Relaxed structures from a DFT study of interstitial O near the interface of monoclinic HfO2(001) on amorphous SiO2

They can include metastable forms and reference structures, such as a clean host or a free molecule. Learned potentials proposed many of the starting structures, and made any amorphous part.

A periodic cell (Hf50O179Si39), relaxed in r2SCAN:
268
Lattice="11.4649 0 0 0.1224 11.5557 0 0 0 26.6217" pbc="T T T"
O 10.487 1.849 0.122
O 0.53 4.09 0.072
O 2.887 8.647 0.119
O 7.941 8.842 0.132
O 3.446 11.326 0.1
O 1.174 6.741 0.226
O 6.159 4.165 0.308
O 2.784 2.303 0.526
O 0.593 9.323 0.534
O 7.453 0.258 0.649
O 9.652 5.312 0.554
Hf 5.679 11.41 0.699
O 5.462 7.011 0.795
Hf 3.547 6.786 0.987
Hf 10.001 9.028 0.997
Hf 0.781 2.248 1.235
Hf 7.761 4.505 1.254
Hf 9.127 0.798 1.421
Hf 4.734 3.198 1.388
Hf 0.142 5.597 1.604
Hf 2.415 10.112 1.568
Hf 6.833 7.996 1.7
O 1.195 0.326 1.787
O 8.312 2.701 1.818
O 3.619 4.898 1.766
O 5.865 9.736 1.906
O 10.644 7.371 2.026
O 5.487 1.462 2.375
O 10.141 10.704 2.421
O 7.766 6.177 2.487
O 0.927 3.787 2.56
O 3.305 8.374 2.594
O 8.626 8.685 2.746
O 10.822 1.768 2.753
O 6.305 4.041 2.832
O 1.704 6.292 2.83
O 3.876 10.986 2.784
O 3.565 2.867 3.249
O 8.162 0.58 3.317
O 10.356 5.141 3.267
O 1.261 9.754 3.292
O 5.911 7.601 3.527
Hf 0.222 0.02 3.665
Hf 7.16 2.319 3.701
Hf 2.643 4.633 3.71
Hf 9.511 6.99 3.737
Hf 4.852 9.367 3.763
Hf 4 1.068 4.039
Hf 1.791 7.951 4.149
Hf 8.683 10.316 4.118
Hf 10.878 3.371 4.173
Hf 6.341 5.703 4.193
O 1.956 0.806 4.412
O 8.871 3.083 4.503
O 4.34 5.42 4.485
O 6.67 10.052 4.471
O 11.248 7.575 4.587
O 5.891 1.329 5.055
O 1.333 3.657 5.115
O 8.246 5.944 5.144
O 10.567 10.566 5.063
O 3.671 8.264 5.183
O 11.164 1.482 5.338
O 6.615 3.799 5.39
O 2.084 6.103 5.429
O 8.971 8.403 5.402
O 4.389 10.742 5.36
O 3.619 2.06 5.917
O 1.387 8.992 5.94
O 10.526 4.377 6.007
O 8.3 11.282 5.965
O 5.985 6.601 6.081
Hf 1.616 1.75 6.274
Hf 6.296 10.966 6.314
Hf 8.494 4.067 6.366
Hf 3.953 6.388 6.393
Hf 10.873 8.65 6.363
Hf 9.918 0.44 6.722
Hf 5.341 2.768 6.726
Hf 0.803 5.103 6.797
Hf 7.727 7.358 6.821
Hf 3.132 9.671 6.767
O 2.165 11.465 7.045
O 8.917 2.213 7.088
O 4.395 4.552 7.136
O 6.729 9.131 7.113
O 11.349 6.887 7.261
O 6.244 1.06 7.686
O 1.717 3.385 7.712
O 10.911 10.303 7.659
O 8.616 5.659 7.805
O 4.036 7.978 7.795
O 0.139 1.341 7.928
O 7.021 3.652 7.995
O 4.804 10.543 7.951
O 2.482 5.949 8.053
O 9.384 8.212 8.072
O 2.034 9.323 8.53
O 8.886 0.117 8.57
O 4.323 2.452 8.564
O 11.236 4.761 8.667
O 6.705 7.061 8.714
Hf 7.847 1.843 8.899
Hf 1.104 11.132 8.878
Hf 3.4 4.257 8.986
Hf 5.694 8.83 8.971
Hf 10.286 6.561 9.109
Hf 4.701 0.609 9.331
Hf 0.36 2.941 9.323
Hf 7.14 5.222 9.45
Hf 9.417 9.841 9.412
Hf 2.534 7.58 9.491
O 9.674 2.758 9.575
O 2.715 0.267 9.695
O 7.417 9.578 9.732
O 5.133 4.938 9.865
O 0.563 7.163 9.976
O 11.303 10.186 10.227
O 6.598 0.831 10.283
O 2.124 3.214 10.314
O 9.007 5.451 10.448
O 4.472 7.742 10.431
O 0.483 1.1 10.482
O 7.328 3.35 10.534
O 5.148 10.234 10.537
O 9.318 1.779 10.622
O 2.862 5.63 10.647
O 9.752 7.983 10.788
O 4.353 1.617 11.115
O 2.163 8.866 11.133
O 9.019 10.83 11.248
O 11.288 3.796 11.272
Hf 2.33 1.191 11.577
Hf 9.239 3.727 11.614
O 6.753 6.102 11.552
Hf 7.083 10.466 11.638
Hf 4.746 5.929 11.662
Hf 10.61 0.205 11.775
Hf 6.187 2.205 11.826
Hf 0.186 8.338 11.777
Hf 1.587 4.597 12.045
Hf 3.91 9.45 11.963
Hf 8.434 7.05 12.407
O 7.474 8.727 12.374
O 3.101 11.139 12.378
O 5.056 3.843 12.528
O 1.498 6.886 12.572
O 11.223 10.054 12.759
O 7.238 0.683 12.916
O 2.562 2.889 12.851
O 0.766 0.618 13.024
O 7.724 3.057 13.04
O 4.041 7.673 13.05
O 9.742 1.525 13.123
O 9.402 5 13.118
O 5.515 10.497 13.108
O 10.524 7.155 13.232
O 3.302 5.359 13.258
O 4.789 1.579 13.648
Si 4.017 3.085 13.563
Si 2.737 6.845 13.616
Si 8.28 1.687 13.747
O 0.499 4.82 13.655
Si 10.636 5.651 13.978
O 1.633 9.511 14.139
Si 0.703 10.954 14.148
Si 5.027 0.017 14.267
O 8.065 6.911 14.377
O 3.931 10.902 15.036
O 10.736 10.853 15
O 3.87 3.52 15.068
O 2.307 7.223 15.131
O 1.418 0.151 15.42
O 6.1 0.224 15.445
O 8.111 1.728 15.361
Si 1.593 8.636 15.524
O 10.472 5.439 15.574
O 8.915 9.04 15.68
Si 8.164 7.599 15.818
O 11.499 8.511 15.919
Si 10.35 9.679 16.026
Si 2.786 11.027 16.157
Si 6.817 1.373 16.308
O 6.685 7.8 16.416
O 5.896 2.701 16.531
Si 4.517 3.563 16.534
O 2.402 9.502 16.631
O 4.719 5.133 16.835
O 8.916 6.773 17.024
Si 10.217 5.827 17.125
O 3.239 0.312 17.4
O 3.393 2.962 17.516
O 10.332 10.262 17.521
O 11.509 6.612 17.706
O 4.492 7.698 17.669
O 7.156 0.756 17.763
Si 6.005 8.299 17.778
O 6.246 9.887 17.851
Si 4.125 6.14 17.96
O 2.542 5.967 18.116
O 10.013 4.609 18.22
Si 2.969 1.623 18.303
O 1.411 1.647 18.703
Si 7.001 11.019 18.73
Si 1.157 6.342 18.837
Si 10.059 10.507 19.078
O 6.589 7.699 19.184
O 4.884 5.688 19.316
O 8.449 10.571 19.323
O 10.676 0.314 19.52
O 3.937 1.574 19.579
Si 10.682 4.331 19.704
O 1.36 7.664 19.724
O 0.634 5.119 19.757
Si 0.324 1.419 19.882
O 10.739 9.311 19.944
O 5.96 11.301 19.936
O 10.958 2.785 20.036
Si 6.087 6.449 20.075
O 7.333 5.466 20.325
Si 0.722 8.884 20.54
O 1.796 10.11 20.485
Si 4.789 0.739 20.655
O 9.752 4.856 20.924
O 1.154 0.986 21.229
O 5.761 1.758 21.436
Si 8.286 5.01 21.548
O 5.457 6.854 21.524
Si 2.178 11.23 21.609
O 3.781 11.543 21.576
O 5.181 4.222 22
O 7.702 3.587 22.126
O 0.537 8.467 22.098
Si 6.195 3.004 22.341
Si 5.018 5.724 22.596
O 8.274 6.173 22.705
O 3.529 5.861 23.147
O 1.708 10.607 23.056
Si 0.744 9.33 23.445
O 6.023 2.444 23.863
O 5.99 5.828 23.889
Si 7.387 6.595 24.013
O 10.775 9.807 23.997
O 10.12 0.703 24.349
O 7.117 8.161 24.278
O 11.223 2.992 24.434
O 1.711 4.669 24.387
O 8.274 10.414 24.523
O 3.512 1.433 24.596
Si 3.217 5.177 24.591
O 1.345 8.402 24.623
O 10.714 5.513 24.777
Si 9.802 10.769 24.829
Si 4.799 2.422 24.896
O 4.147 3.89 24.947
Si 0.328 4.362 25.083
Si 11.082 1.618 25.222
O 8.147 6.022 25.334
Si 7.271 9.409 25.316
O 1.117 1.076 25.689
O 5.939 10.195 25.74
O 3.45 6.213 25.752
Si 9.689 6.223 25.799
Si 2.752 1.097 25.99
O 10.14 7.734 26.027
Si 1.386 8.224 26.219
O 5.221 1.827 26.368
O 9.97 10.778 26.449

A periodic cell (Hf50O179Si39, charge -2), relaxed in r2SCAN:
268
Lattice="11.4649 0 0 0.1224 11.5557 0 0 0 26.6217" pbc="T T T"
O 10.512 1.843 0.141
O 0.541 4.094 0.091
O 2.899 8.651 0.141
O 7.949 8.825 0.134
O 3.473 11.333 0.105
O 1.178 6.744 0.226
O 6.21 4.172 0.322
O 2.805 2.311 0.533
O 9.658 5.322 0.539
O 0.606 9.33 0.558
O 7.477 0.242 0.694
O 5.46 7.007 0.839
Hf 5.696 11.412 0.753
Hf 3.544 6.788 1.04
Hf 10.011 9.033 1.02
Hf 0.806 2.256 1.262
Hf 7.799 4.501 1.29
Hf 4.782 3.203 1.418
Hf 9.151 0.802 1.462
Hf 0.164 5.604 1.628
Hf 2.446 10.124 1.595
Hf 6.849 7.985 1.73
O 1.223 0.336 1.79
O 8.348 2.699 1.839
O 3.65 4.886 1.763
O 5.889 9.728 1.913
O 10.65 7.366 2.016
O 5.525 1.46 2.388
O 10.168 10.705 2.426
O 7.796 6.175 2.506
O 0.959 3.796 2.57
O 3.34 8.385 2.608
O 8.646 8.692 2.749
O 10.851 1.779 2.766
O 6.334 4.035 2.849
O 1.757 6.306 2.803
O 3.921 10.999 2.781
O 3.612 2.879 3.264
O 10.401 5.156 3.29
O 1.301 9.773 3.304
O 8.219 0.603 3.367
O 5.961 7.615 3.562
Hf 0.254 0.036 3.689
Hf 2.679 4.639 3.728
Hf 7.202 2.338 3.759
Hf 9.533 7 3.763
Hf 4.889 9.381 3.798
Hf 4.033 1.078 4.08
Hf 10.911 3.376 4.215
Hf 6.382 5.695 4.236
Hf 1.831 7.963 4.173
Hf 8.697 10.313 4.152
O 1.988 0.825 4.407
O 8.908 3.127 4.513
O 4.374 5.438 4.475
O 6.689 10.096 4.466
O 11.28 7.605 4.559
O 5.937 1.337 5.082
O 1.376 3.678 5.11
O 10.6 10.58 5.063
O 8.292 5.951 5.162
O 3.709 8.286 5.193
O 11.196 1.491 5.332
O 6.658 3.807 5.41
O 2.121 6.129 5.411
O 8.995 8.414 5.388
O 4.414 10.767 5.369
O 3.656 2.055 5.935
O 1.417 9.002 5.94
O 8.335 11.195 6.024
O 10.573 4.329 6.08
O 6.017 6.582 6.1
Hf 1.645 1.772 6.303
Hf 3.985 6.392 6.416
Hf 10.895 8.678 6.363
Hf 6.319 10.993 6.368
Hf 8.539 4.042 6.455
Hf 9.947 0.441 6.74
Hf 5.399 2.763 6.791
Hf 0.849 5.148 6.821
Hf 7.756 7.371 6.838
Hf 3.156 9.698 6.794
O 8.839 2.123 7.011
O 2.176 11.486 7.048
O 4.388 4.541 7.12
O 6.714 9.122 7.089
O 11.345 6.915 7.21
O 6.266 1.051 7.73
O 1.692 3.387 7.704
O 10.956 10.292 7.663
O 8.641 5.688 7.806
O 4.059 7.996 7.792
O 0.125 1.349 7.899
O 7.029 3.662 8.005
O 2.523 5.984 8.027
O 4.818 10.555 7.963
O 9.396 8.232 8.057
O 2.065 9.356 8.537
O 9.03 0.153 8.649
O 4.32 2.463 8.576
O 11.486 4.957 8.734
O 6.72 7.08 8.712
Hf 1.103 11.172 8.906
Hf 8.093 1.909 9.05
Hf 3.352 4.246 8.988
Hf 5.706 8.842 8.978
Hf 10.31 6.589 9.116
O 9.616 3.262 9.195
Hf 0.173 2.989 9.295
Hf 4.766 0.639 9.361
Hf 7.138 5.226 9.439
Hf 9.455 9.828 9.441
Hf 2.537 7.614 9.502
O 2.738 0.276 9.692
O 7.429 9.632 9.674
O 5.103 4.964 9.831
O 0.567 7.282 9.959
O 6.656 0.84 10.32
O 2.084 3.224 10.305
O 11.343 10.19 10.254
O 0.446 1.135 10.433
O 4.48 7.755 10.427
O 8.978 5.573 10.456
O 5.168 10.247 10.543
O 7.278 3.41 10.556
O 2.834 5.651 10.622
O 9.769 8.012 10.777
O 9.186 1.702 10.961
O 4.39 1.633 11.129
O 2.184 8.904 11.145
O 11.273 3.798 11.248
O 9.045 10.68 11.29
Hf 2.305 1.201 11.536
Hf 9.234 3.69 11.468
O 6.727 6.074 11.53
Hf 4.744 5.93 11.633
Hf 7.103 10.451 11.636
Hf 10.481 0.328 11.774
Hf 0.19 8.417 11.791
Hf 6.254 2.185 11.858
Hf 1.594 4.58 11.998
Hf 3.928 9.479 11.972
Hf 8.446 7.005 12.325
O 7.409 8.653 12.278
O 3.152 11.181 12.385
O 5.089 3.825 12.554
O 1.485 6.92 12.556
O 2.571 2.881 12.83
O 11.158 10.095 12.81
O 0.764 0.605 12.928
O 7.231 0.635 12.99
O 7.836 2.987 13.045
O 9.4 4.986 13.034
O 4.048 7.676 13.033
O 5.544 10.456 13.131
O 3.292 5.361 13.215
O 10.505 7.155 13.21
O 9.796 1.245 13.473
Si 4.027 3.052 13.54
O 0.501 4.819 13.614
Si 2.736 6.849 13.575
O 4.794 1.554 13.679
Si 8.302 1.622 13.818
Si 10.617 5.628 13.904
O 1.614 9.49 14.089
Si 0.655 10.945 14.072
O 8.005 6.87 14.315
Si 5.156 11.542 14.268
O 3.844 3.515 15.042
O 3.951 10.819 15.028
O 2.343 7.221 15.108
O 10.818 10.791 15.124
O 1.454 0.194 15.283
O 8.023 1.774 15.426
O 6.053 0.204 15.5
O 10.45 5.41 15.517
Si 1.578 8.614 15.467
O 8.922 8.963 15.636
Si 8.117 7.549 15.747
O 11.499 8.39 15.875
Si 10.364 9.564 16.025
Si 2.753 11.027 16.073
Si 6.746 1.377 16.344
O 6.651 7.817 16.374
Si 4.439 3.561 16.521
O 5.8 2.683 16.603
O 2.317 9.528 16.591
O 4.647 5.131 16.835
O 8.822 6.682 16.964
Si 10.147 5.77 17.055
O 3.188 0.322 17.331
O 3.286 2.983 17.495
O 4.445 7.704 17.631
O 10.295 10.032 17.57
O 11.387 6.585 17.713
Si 5.964 8.294 17.734
O 7.098 0.761 17.806
Si 4.047 6.156 17.931
O 6.19 9.881 17.855
O 9.961 4.532 18.144
O 2.46 6.004 18.077
Si 2.908 1.612 18.247
O 1.356 1.616 18.674
Si 6.949 11.006 18.736
Si 1.064 6.316 18.807
O 6.537 7.678 19.144
Si 10.002 10.428 19.082
O 4.778 5.717 19.312
O 8.395 10.538 19.324
O 10.626 0.261 19.435
O 3.893 1.551 19.518
Si 10.618 4.276 19.631
O 0.581 5.049 19.696
O 1.247 7.613 19.738
Si 0.255 1.371 19.829
O 10.877 2.731 19.995
Si 6.014 6.447 20.045
O 5.916 11.284 19.956
O 10.66 9.3 20.056
O 7.248 5.444 20.283
O 1.75 10.056 20.483
Si 4.73 0.742 20.622
Si 0.661 8.843 20.574
O 9.685 4.833 20.837
O 1.069 0.938 21.188
O 5.677 1.781 21.409
Si 8.232 5.005 21.489
O 5.421 6.864 21.509
O 3.714 11.551 21.54
Si 2.119 11.206 21.581
O 5.145 4.241 22.012
O 7.658 3.583 22.083
O 0.537 8.423 22.137
Si 6.15 3.008 22.324
Si 5.004 5.747 22.605
O 8.25 6.184 22.632
O 1.679 10.602 23.041
O 3.53 5.892 23.185
Si 0.733 9.321 23.465
O 6.019 2.435 23.843
O 6.006 5.857 23.871
Si 7.411 6.619 23.974
O 10.76 9.802 23.992
O 7.137 8.183 24.261
O 10.142 0.703 24.362
O 1.745 4.641 24.413
O 11.236 2.994 24.456
O 8.277 10.431 24.539
O 3.529 1.45 24.612
Si 3.239 5.187 24.629
O 1.357 8.425 24.648
O 10.759 5.526 24.78
Si 9.807 10.773 24.845
Si 4.821 2.429 24.914
O 4.193 3.909 24.95
Si 0.352 4.361 25.105
Si 11.104 1.614 25.245
O 8.197 6.034 25.264
Si 7.279 9.415 25.334
O 1.142 1.069 25.684
O 3.462 6.219 25.787
Si 9.718 6.239 25.791
O 5.952 10.205 25.76
Si 2.772 1.103 26.008
O 10.16 7.75 26.02
Si 1.398 8.235 26.248
O 5.256 1.839 26.377
O 9.986 10.775 26.455

A periodic cell (Hf50O179Si39, charge +2), relaxed in r2SCAN:
268
Lattice="11.4649 0 0 0.1224 11.5557 0 0 0 26.6217" pbc="T T T"
O 0.521 4.086 0.033
O 10.472 1.848 0.079
O 2.878 8.647 0.077
O 7.929 8.864 0.106
O 3.428 11.321 0.076
O 1.173 6.735 0.2
O 6.104 4.162 0.276
O 2.762 2.295 0.494
O 0.582 9.314 0.493
O 7.439 0.266 0.606
O 9.652 5.295 0.552
Hf 5.667 11.413 0.643
O 5.465 7.008 0.741
Hf 3.552 6.788 0.913
Hf 9.986 9.033 0.95
Hf 0.762 2.247 1.192
Hf 7.721 4.518 1.196
Hf 9.109 0.81 1.373
Hf 4.69 3.197 1.353
Hf 2.391 10.107 1.526
Hf 0.124 5.593 1.564
O 3.58 4.912 1.737
Hf 6.814 8.013 1.656
O 1.167 0.321 1.758
O 8.28 2.715 1.785
O 5.825 9.742 1.87
O 10.624 7.372 1.991
O 5.456 1.468 2.353
O 7.738 6.183 2.444
O 10.113 10.713 2.385
O 0.899 3.784 2.527
O 3.273 8.367 2.558
O 10.796 1.769 2.723
O 8.601 8.693 2.705
O 6.276 4.052 2.799
O 1.65 6.289 2.83
O 3.831 10.982 2.771
O 3.524 2.868 3.218
O 10.325 5.139 3.239
O 8.127 0.584 3.271
O 1.231 9.751 3.267
O 5.881 7.603 3.487
Hf 0.195 0.016 3.621
Hf 7.122 2.316 3.646
Hf 2.608 4.636 3.668
Hf 9.481 6.988 3.677
Hf 4.816 9.365 3.722
Hf 3.959 1.069 3.998
Hf 10.843 3.371 4.123
Hf 6.304 5.709 4.138
Hf 1.755 7.949 4.106
Hf 8.65 10.325 4.064
O 1.917 0.814 4.39
O 6.636 10.062 4.441
O 8.837 3.057 4.494
O 4.304 5.42 4.46
O 11.208 7.589 4.553
O 5.849 1.332 5.026
O 10.528 10.563 5.034
O 1.291 3.652 5.09
O 8.203 5.946 5.103
O 3.63 8.263 5.153
O 11.128 1.485 5.328
O 8.919 8.408 5.348
O 4.348 10.738 5.342
O 6.577 3.8 5.37
O 2.044 6.091 5.417
O 3.578 2.059 5.894
O 1.349 8.98 5.935
O 8.265 11.322 5.925
O 10.484 4.396 5.96
O 5.941 6.608 6.046
Hf 1.579 1.755 6.247
Hf 8.463 4.081 6.307
Hf 3.916 6.384 6.346
Hf 10.825 8.659 6.298
Hf 6.262 10.987 6.266
Hf 9.88 0.454 6.676
Hf 5.303 2.761 6.679
Hf 0.767 5.07 6.746
Hf 7.682 7.375 6.748
Hf 3.092 9.674 6.721
O 2.093 11.457 7.02
O 8.957 2.276 7.143
O 4.338 4.547 7.119
O 6.689 9.146 7.088
O 11.298 6.867 7.205
O 10.86 10.321 7.629
O 6.205 1.076 7.659
O 1.632 3.371 7.705
O 8.556 5.676 7.757
O 3.983 7.977 7.763
O 4.762 10.549 7.924
O 0.071 1.338 7.953
O 6.984 3.651 7.985
O 2.422 5.939 8.047
O 9.34 8.235 7.988
O 8.826 0.144 8.534
O 4.257 2.447 8.527
O 11.133 4.719 8.645
O 2.015 9.337 8.553
O 6.649 7.06 8.681
Hf 1.066 11.142 8.847
Hf 7.89 1.915 8.893
Hf 3.301 4.215 8.919
Hf 5.642 8.831 8.915
Hf 10.229 6.535 8.971
Hf 4.698 0.616 9.259
Hf 0.119 2.893 9.345
Hf 9.373 9.883 9.302
Hf 7.048 5.219 9.382
Hf 2.47 7.569 9.425
O 2.684 0.308 9.628
O 7.383 9.555 9.714
O 5.047 4.912 9.842
O 9.609 2.537 9.917
O 0.492 7.129 9.909
O 11.249 10.147 10.184
O 6.583 0.857 10.256
O 1.956 3.233 10.305
O 8.912 5.477 10.417
O 4.396 7.75 10.398
O 0.436 1.03 10.549
O 5.113 10.23 10.511
O 7.304 3.341 10.553
O 9.658 7.981 10.629
O 2.797 5.608 10.657
O 4.304 1.628 11.062
O 8.96 10.943 11.146
O 2.077 8.709 11.207
O 11.205 3.957 11.428
Hf 2.318 1.18 11.501
O 6.647 6.148 11.463
Hf 9.15 3.681 11.641
Hf 4.668 5.906 11.628
Hf 7.04 10.463 11.581
Hf 0.105 8.254 11.7
Hf 10.615 0 11.817
Hf 6.11 2.2 11.795
Hf 3.859 9.409 11.913
Hf 1.588 4.553 11.95
Hf 8.419 7.08 11.977
O 2.955 11.069 12.274
O 7.468 8.716 12.361
O 4.991 3.876 12.517
O 1.232 6.645 12.693
O 11.054 9.864 12.679
O 9.629 1.683 12.792
O 2.546 2.865 12.79
O 7.195 0.669 12.868
O 3.878 7.599 12.988
O 7.61 3.079 13.061
O 9.144 5.147 13.09
O 10.272 7.271 13.147
O 5.429 10.487 13.075
O 0.698 0.683 13.165
O 3.142 5.291 13.326
O 4.773 1.585 13.586
Si 3.973 3.088 13.553
Si 2.587 6.795 13.62
Si 8.239 1.692 13.651
O 0.245 3.854 13.836
Si 5.022 0.036 14.238
Si 9.753 6.13 14.226
O 1.568 9.796 14.276
O 0.511 2.88 14.52
Si 0.822 11.275 14.47
O 8.394 6.876 14.75
O 3.886 11.041 15.04
O 10.754 11.048 15.011
O 3.807 3.439 15.076
O 2.202 7.369 15.08
O 8.188 1.661 15.268
O 6.131 0.217 15.381
O 10.531 5.537 15.523
Si 1.573 8.79 15.568
O 1.496 0.373 15.74
O 8.929 9.245 15.837
O 11.484 8.698 16.01
Si 8.365 7.754 16.125
Si 10.381 9.906 16.108
Si 6.872 1.366 16.235
Si 2.905 11.105 16.314
O 5.969 2.716 16.394
Si 4.569 3.549 16.494
O 6.859 7.746 16.612
O 4.753 5.136 16.725
O 2.466 9.569 16.681
Si 10.468 5.901 17.163
O 9.284 7.003 17.233
O 3.462 0.304 17.549
O 0.433 6.526 17.539
O 10.431 10.585 17.548
O 3.525 2.949 17.556
O 7.204 0.787 17.7
O 4.604 7.691 17.697
O 6.332 9.924 17.84
Si 6.083 8.342 17.897
Si 4.321 6.103 17.959
O 10.201 4.72 18.265
O 2.784 5.903 18.326
Si 3.114 1.645 18.409
Si 7.066 11.081 18.718
O 1.543 1.607 18.751
Si 1.367 6.407 18.863
Si 10.138 10.671 19.132
O 5.246 5.605 19.177
O 6.656 7.816 19.322
O 8.521 10.675 19.323
O 1.478 7.827 19.593
O 10.736 0.447 19.674
O 4.044 1.683 19.706
Si 10.83 4.444 19.787
O 0.718 5.327 19.863
O 10.833 9.408 19.874
O 6.003 11.34 19.899
Si 0.465 1.494 19.966
O 11.191 2.912 20.058
Si 6.24 6.463 20.109
O 7.525 5.562 20.398
Si 0.816 8.986 20.485
O 1.874 10.223 20.48
Si 4.897 0.766 20.722
O 9.876 4.872 21.016
O 1.292 1.072 21.312
O 5.942 1.706 21.5
O 5.449 6.798 21.485
O 3.767 0.001 21.629
Si 8.409 5.038 21.642
Si 2.278 11.279 21.66
O 5.251 4.172 21.952
O 0.611 8.513 22.023
O 7.79 3.617 22.183
Si 6.293 3.002 22.374
Si 5.035 5.662 22.558
O 8.354 6.179 22.813
O 3.538 5.792 23.079
O 1.773 10.611 23.071
Si 0.78 9.337 23.405
O 6.054 2.482 23.9
O 5.998 5.78 23.856
O 10.802 9.815 23.939
Si 7.371 6.572 24.057
O 10.108 0.698 24.303
O 1.669 4.718 24.344
O 7.075 8.135 24.289
O 11.226 2.983 24.389
Si 3.193 5.169 24.54
O 8.285 10.378 24.466
O 3.517 1.415 24.565
O 1.337 8.376 24.58
O 10.651 5.484 24.755
Si 9.808 10.756 24.774
Si 4.789 2.424 24.879
O 4.096 3.872 24.928
Si 0.301 4.361 25.044
Si 11.072 1.611 25.177
Si 7.264 9.412 25.279
O 8.085 6.006 25.416
O 1.105 1.069 25.656
O 3.451 6.224 25.682
O 5.935 10.211 25.692
Si 9.659 6.205 25.798
Si 2.739 1.088 25.952
O 10.114 7.718 25.999
Si 1.378 8.214 26.177
O 5.194 1.822 26.354
O 9.965 10.771 26.398
